With DFT (r2SCAN), we obtain for monoclinic Zn3Ga13 (space group Cm) a states at the Fermi level per eV per atom of its element (Zn 3d) of 0.011, a states at the Fermi level per eV per atom of its element (Ga 4s) of 0.093 and a states at the Fermi level per eV per atom of its element (Ga 4p) of 0.32.